{"compound": "MgO4Sn3", "space_group": "Amm2, #38", "system": "with the lattice vectors of MgCd3O4", "method": "DFT (PBEsol)", "remark": "doubtful: the cells may differ in a second way, such as a distortion that only some of them made, so their differences needn't come from the stated change", "calculated band-gap energy [eV]": 0.21}
{"compound": "InSe", "system": "2D sheet, uniaxially strained in-plane by +1.6%, normal to a shortest lattice vector, remaining dimensions unchanged", "method": "HSE06@PBE", "calculated band-gap energy [eV]": 1.84}
{"compound": "Cl6W", "space_group": "Im-3m, #229", "system": "(001)-plane biaxial strain: +1%, cell clamped out of plane", "method": "HSE06 hybrid DFT", "calculated band-gap energy [eV]": 2.60}
{"compound": "Li3Sb", "space_group": "Fm-3m", "experimental value": "band gap = 1.25 eV (β)", "method": "GW (G₀W₀@PBEsol)", "calculated band-gap energy [eV]": 1.33}